Simulation summary

formula; space group; case; method; remark; result
GaSb (F-43m) with 6.25% of the Ga atoms replaced by Si (1.1×10²¹ cm⁻³); -; ordered neutral dopants, r2SCAN+rVV10 lattice parameters of the pristine host, spin-orbit coupling neglected; HSE06 on r2SCAN geometries; not checked against measurements; rms electron–defect scattering matrix element of the dopant multiplied by supercell volume Ω, for q = 1.03 Å⁻¹ at 0.17 eV from the conduction band edge 58 eV Å³
GB diffusion of Re in bcc Mo (along the Σ5(210)[001] STGB); -; -; RPBE; the same calculation in r2SCAN missed its lab check; "relative stability of substitutional Re (energy above the lowest-energy Re state there) 0.00 eV; energy difference between the Re interstitial or interstitialcy and the most stable state of Re there 1.70 eV"
clean (010)-oriented NiSi surface (Pnma convention, b shorter than a and c); -; "Cl atom (bonded to Ta; Cl-Ta 2.35 Å) of intact adsorbed TaCl5, surface coverage 0.89 nm⁻²"; PBEsol ΔSCF on r2SCAN+rVV10 geometries; "not checked against measurements; the thin slab distorts; the surface is metastable, as it has a lower form; at best metastable, as a reacted form is lower; a charge-transfer final state, so the main line may lie higher"; ΔEB(Cl 2p3/2) + Φ(adsorbate-free surface), relative to the average over 5 Cl bonded to Ta in gaseous TaCl5 -3.06 eV
amorphous InGaZnO4 (cooled at 270 K/ps); -; O atom (neighbours Zn at 2.01 Å (which has 4 O), Zn at 2.06 Å (4 O), In at 2.21 Å (5 O), In at 2.22 Å (5 O)), defect-free, quenched sample 8, 1 eV broadening, energy scale calibrated to ZnO's measured peak; r2SCAN with a full core hole; "not checked against measurements; a learned potential made the glass"; "absolute height of the 1st of 3 peaks in the oxygen K-edge absorption spectrum 1.34 Mb; absolute height of the 2nd of 3 peaks in the oxygen K-edge absorption spectrum 0.59 Mb; σ_abs at the 3rd of 3 O K-edge peaks 0.49 Mb"
zinc-blende ZnSe; -; rhenium dopant on a zinc site; r²SCAN; -; "nearest-neighbour Re–Se distance, charge state +2 2.40 Å; Δr(Re) from the lattice site, q = +2 0.05 Å; nearest-neighbour Re–Se distance, charge state +1 2.43 Å; Δr(Re) from the lattice site, q = +1 0.04 Å"
ordered Hf0.5Zr0.5O2; Pc; silicon dopant on a hafnium site paired with a nitrogen dopant on an oxygen site, polar orthorhombic phase, Hf and Zr in alternate (001) planes, charge +3, at a 3-fold site of O, C1 symmetry, local vibrational mode: the highest of 2; r²SCAN; -; "fraction of the mode's kinetic energy localized on the defect's N atom 0.62; fraction of the mode's kinetic energy on one O atom 1.47 Å from the defect N atom 0.16; fraction of the mode's kinetic energy on one O atom 1.46 Å from the defect N atom 0.15; fraction of the mode's kinetic energy localized on the defect's Si atom 0.06"
gas-phase formation of RuHCl3 and SiH3SiH2Cl from RuCl4 and Si2H6 via ligand exchange; -; -; transition-state theory with Eckart tunneling on PBE0-D3(BJ)//ωB97X-D3(BJ) (ωB97X-V for some structures); "not checked against measurements; a ground state's spin is unsure; a lower saddle may exist"; "log₁₀[k∞(100 °C)/(cm³ molec⁻¹ s⁻¹)] -20.5; log₁₀[k∞(200 °C)/(cm³ molec⁻¹ s⁻¹)] -19.1; log₁₀[k∞(300 °C)/(cm³ molec⁻¹ s⁻¹)] -18.2; log₁₀[k∞(400 °C)/(cm³ molec⁻¹ s⁻¹)] -17.5"
4H-SiC; P63mc; magnesium dopant on a silicon site paired with a boron dopant on a carbon site, kk configuration on the C and Si sublattices, M = 0 μ_B (q = -1) and 1 μ_B (q = -2), metastable structure at q = -1; DD-r2SCAN; -; "(-2/-1) level relative to the valence band maximum 1.85 eV; (-2/-1) level's depth below the conduction band minimum 1.65 eV"